Simulation summary

| compound | space group | system | method | remark | result |
|---|---|---|---|---|---|
| pristine W(110) | - | reaction [CH3S]* + Mo(CO)6 → [CH3S]Mo(CO)5* + CO at a full inhibitor layer of methanethiol (bound by MeSH → CH3S* + ½ H2; 8.1 per nm²), 1.48 nm² supercell, gas pressure 10 Pa | transition-state theory on r2SCAN+rVV10 | not checked against measurements; a higher saddle may lie on the way; a product has no bond to the surface, and might desorb; from a constrained structure, not a true saddle; with estimated vibrations | base-10 logarithm of the reverse rate coefficient in s⁻¹ at 250 °C 0.1 |
| a-Si$_3$N$_4$ surface at coverages of 4.3 nm⁻² for NH$_2$ and 4.3 nm⁻² for NH | - | surface N atom (bonded to H and Si, and to C of the adsorbate; 0.3 Å below the adsorbate-free surface's top heavy atom) beside reacted W(CO)6 (inserted into a surface Si-N bond), surface coverage 0.86 nm⁻² | HSE06 ΔSCF on r2SCAN+rVV10 geometries | its lab check passed, but had no case like this; one small patch, and a learned potential made the glass; the surface is metastable, as it has a lower form; other products may be lower | N 1s XPS binding energy referred to the vacuum level of the surface before adsorption and calibrated to a single measured peak 402.85 eV; N 1s core-level shift with respect to the substrate line 1.77 eV |
| tetragonal Al$_2$Cu | I4/mcm | vacancy-mediated sodium diffusion, substitutional on the Al site, paired with an Al vacancy, chemical potentials limited by the elemental phases or spontaneous vacancy formation, competing compounds neglected | r2SCAN | this method missed its lab check; an upper bound; diffusion in real samples may be far faster | activation energy for diffusion including vacancy formation in the copper-rich limit 1.64 eV; activation energy for diffusion including vacancy formation in the aluminum-rich limit 1.88 eV |
| protonation of adsorbed acac by HCOOH* to form Hacac* and HCOO* on Ir(111) | - | Hacac: acetylacetone (enol), acac: acetylacetonate | harmonic transition-state theory on RPBE//rev-vdW-DF2 | - | log10(k$_f$/s⁻¹) at 200 °C, per site at unit coverages 11.2; log10(k$_f$/s⁻¹) at 300 °C, per site at unit coverages 11.4; log10(k$_f$/s⁻¹) at 400 °C, per site at unit coverages 11.5; log₁₀(k_−1/s⁻¹), reverse step, per site with θ = 1 for each reacting adsorbate, T = 300 °C 10.1 |
| gas-phase DEA reaction IrH$_2$F$_2$ + e⁻ → IrH$_2$F + F⁻ | - | - | ωB97M-V//ωB97X-D3(BJ) | not checked against measurements | reaction threshold energy from thermochemistry at 0 K 0.80 eV |
| BPSG with an atomic ratio B:P:Si = 3:2:14 (modeled as Si$_{28}$B$_6$P$_4$O$_{75}$) | - | reaction P-O + NH3 → P-NH2 + H-O of one molecule with one P-O bond, at one 1.58 Å bond picked for a low transition state and for a low product, with the attacked P bonded to 4 O, and the leaving O to 1 P and 1 Si at an angle of 122° to the bond | rev-vdW-DF2 on r2SCAN+rVV10 geometries | barely checked against measurements; the glass is a bond-switching model; other bonds change too; probably about 0.2 eV too low, to judge by coupled cluster on molecules; includes the molecule's move from another atom, where it may react more easily | activation energy relative to the molecule's lowest-energy state next to the bond 1.72 eV |
| aqueous equilibrium [CeF5]²⁻ + F⁻ ⇌ [CeF6]³⁻ | - | - | ωB97M-V/SMD//B3LYP-D4 with no outer waters | this method missed its lab check; the method's mean absolute error on like measurements is 8.1 log units | log10 K$_{assoc}$ at T = 25 °C 6.0; Δ$_r$G° at 25 °C -34.3 kJ mol⁻¹ |
| amorphous ternary oxide containing gallium and zinc in a mole ratio of 5 to 1 | - | Ga atom (neighbours O at 1.87, 1.89, 1.92, 2.05 and 2.18 Å; nearest metal Zn at 3.08 Å; 2.62 Å from the defect) at interstitial H (charge +1; as a hydroxyl; nearest metals Ga at 2.4 Å, Zn at 2.4 Å, Ga at 2.6 Å, Ga at 3.1 Å and Ga at 3.2 Å) | LAK ΔSCF on r2SCAN geometries | not checked against measurements; a learned potential made the glass; without the cell's charged background, about 0.2 eV higher per unit of positive charge | Ga 2p core-level shift (CLS) from the mean Ga binding energy in the pristine film 0.52 eV |
| α-cristobalite SiO$_2$(101) at a hydroxyl coverage of 4.9 nm⁻² (one OH per silanol Si) | - | reaction O-Zr(C5H5)(NMe2)2* + H → O-Zr(C5H5)(NMe2)(NMeCH2)* + H2 (hydrogen abstraction by a radical; following O-H* + ZrCp(NMe2)3 → O-Zr(C5H5)(NMe2)2* + HNMe2; the grafted Zr is bonded to one O of the surface), 1.63 nm² supercell | RPBE//r2SCAN+rVV10 | not checked against measurements | E(TS) − E(adsorbed reactants) -0.03 eV; energy of the transition state with respect to the infinitely separated reactants 0.02 eV; reverse barrier from the adsorbed products 0.80 eV; overall kinetic barrier (largest E$_{later}$ − E$_{earlier}$ over all pairs of states, counting desorption) 0.04 eV |
| am-InGaZnO$_4$ | - | Zn atom (with a share of the trapped electrons; neighbours O at 2.08, 2.08, 2.08 and 2.30 Å; nearest metal Zn at 2.53 Å; 1.79 Å from the defect) at an O vacancy holding one H (charge -1; as H on metal; the missing O was bonded to 3 In and 1 Zn; nearest metals Zn at 1.5 Å, Zn at 1.7 Å, Zn at 1.8 Å, Zn at 2.4 Å and Zn at 3.2 Å) | r2SCAN ΔSCF | not checked against measurements; a learned potential made the glass; metals trap two of the electrons, and in HSE06 such forms are almost never as stable as charge +1; includes a lasting rearrangement of the glass; without the cell's charged background, about 0.2 eV higher per unit of positive charge | Zn 2p core-level shift (CLS) from the mean Zn binding energy in the pristine film -0.03 eV |
| gaseous As(SH)2 | - | name: bis(sulfanyl)arsenic | ωB97M-V//ωB97X-D3(BJ) | not checked against measurements | IP_vert 7.56 eV; adiabatic ionization energy 7.41 eV; vertical electron affinity (VEA) 1.01 eV; EA_adiab 1.75 eV; vertical electron detachment energy of the anion 2.02 eV |
| gas-phase reaction AlHF2 → AlF + HF | - | - | CCSD(T)//PBE0-D3(BJ) | the same calculation in ωB97M-V missed its lab check | ΔH$_{rxn}$ at 298 K 233.8 kJ mol⁻¹ |